{"compound": "KMgAs", "space_group": "P4/nmm", "system": "+3% biaxial strain in the (100) plane", "method": "HSE06@PBE", "calculated direct band gap [eV]": 1.482}